First-principles data

Calculations on an ordered monolayer of the alcohol C12H26O (R-OH → RO* + H*, R = dodecyl, H* on a surface anion) on bare tetragonal SrTiO3(001), TiO2-ended (4.95 molecules per nm², 3 per cell) with optB88-vdW on rev-vdW-DF2 geometries (remark: this kind of calculation missed its lab check; such changes were mostly too negative; protons moved, so the layer isn't quite the equation's product) yield a coating-induced work function change Δφ from the vacuum level shift under flat-band conditions of -1.17 eV.
Calculations on CH3CH2OH* dissociation to CH3CHOH* and H* on the Mo(110) surface with 2.3 preadsorbed EtCp ligands per nm² (1.75 nm² cell) with harmonic transition-state theory on RPBE//rev-vdW-DF2 (remark: the reactant is unbound in this method, so this means little) yield a base-10 logarithm of the forward reaction rate constant in s⁻¹ at 200 °C of -3.9, a base-10 logarithm of the forward reaction rate constant in s⁻¹ at 300 °C of -1.2 and a base-10 logarithm of the forward reaction rate constant in s⁻¹ at 400 °C of 0.6.